{"formula": "zirconium diboride", "sg": "P6/mmm, No. 191", "case": "vacancy-assisted Sc migration, substitutional on the Zr site, paired with V_Zr", "xc": "PBEsol on r²SCAN geometries", "remark": "not checked against measurements; may not be converged with the cell's size", "solute-vacancy binding energy (positive if they attract) [eV]": -0.19}
{"formula": "rhodium aluminide", "sg": "Pm-3m, No. 221", "case": "vacancy-assisted Sb migration, from substitutional Sb on the Rh sublattice plus an Rh vacancy, the most stable pair having Sb on an Al site", "xc": "RPBE on r²SCAN geometries", "remark": "not checked against measurements; may not be converged with the cell's size; the host rearranges differently round the pair and the lone vacancy", "solute-vacancy binding energy (positive if they attract) [eV]": 0.18}
{"formula": "iridium oxide", "sg": "P4_2/mnm, No. 136", "case": "vacancy-assisted Sb migration, substitutional on the Ir site, paired with V_Ir", "xc": "optB86b-vdW on r²SCAN geometries", "remark": "not checked against measurements; a structure wasn't relaxed in its final electronic state", "solute-vacancy binding energy (positive if they attract) [eV]": 0.36}
{"formula": "nickel disilicide", "sg": "Fm-3m, No. 225", "case": "vacancy-assisted Na migration, substitutional on the Si site, paired with V_Si", "xc": "r²SCAN", "remark": "not checked against measurements", "solute-vacancy binding energy (positive if they attract) [eV]": 0.06}
{"formula": "hafnium nitride", "sg": "Fm-3m, No. 225", "case": "vacancy-assisted Be migration, substitutional on the Hf site, paired with V_Hf", "xc": "r²SCAN", "remark": "not checked against measurements", "solute-vacancy binding energy (positive if they attract) [eV]": 0.34}
{"formula": "dititanium nitride", "sg": "P4_2/mnm, No. 136", "case": "vacancy-assisted Hf migration, substitutional on the Ti site, paired with V_Ti", "xc": "optB86b-vdW on r²SCAN geometries", "remark": "not checked against measurements", "solute-vacancy binding energy (positive if they attract) [eV]": 0.17}
{"formula": "RuAl", "sg": "Pm-3m", "case": "Re migration by the vacancy mechanism, starting from Re on Ru's site and a vacancy of Ru, whose lowest pair has Re moved to Al's site", "xc": "RPBE on r²SCAN geometries", "remark": "not checked against measurements; the host rearranges differently round the pair and the lone vacancy", "solute-vacancy binding energy (positive if they attract) [eV]": 0.15}
{"formula": "OsAl", "sg": "Pm-3m", "case": "Ru migration by the vacancy mechanism, on Al's site, paired with a vacancy of Al", "xc": "PBEsol on r²SCAN geometries", "remark": "not checked against measurements; in the lowest pair an atom of Os has filled the Al vacancy and left its own site empty", "solute-vacancy binding energy (positive if they attract) [eV]": 0.94}
{"formula": "zirconium disilicide", "sg": "Cmcm, No. 63", "case": "vacancy-assisted Sn migration, on Si's site, paired with a Si vacancy, axes c < a < b", "xc": "optB86b-vdW on r²SCAN geometries", "remark": "not checked against measurements", "solute-vacancy binding energy (positive if they attract) [eV]": 0.04}
{"formula": "AuAl2", "sg": "Fm-3m", "case": "Bi migration by the vacancy mechanism, on Al's site, paired with a vacancy of Al", "xc": "RPBE on r²SCAN geometries", "remark": "not checked against measurements", "solute-vacancy binding energy (positive if they attract) [eV]": 0.66}
{"formula": "RhSi", "sg": "Pnma", "case": "Zr migration by the vacancy mechanism, on Rh's site, paired with a vacancy of Rh, axes b < a < c", "xc": "RPBE on r²SCAN geometries", "remark": "not checked against measurements; may not be converged with the cell's size; the host rearranges differently round the pair and the lone vacancy", "solute-vacancy binding energy (positive if they attract) [eV]": 0.38}
{"formula": "niobium nitride", "sg": "P-6m2, No. 187", "case": "vacancy-assisted Be migration, substitutional on the Nb site, paired with V_Nb", "xc": "r²SCAN", "remark": "not checked against measurements", "solute-vacancy binding energy (positive if they attract) [eV]": 1.39}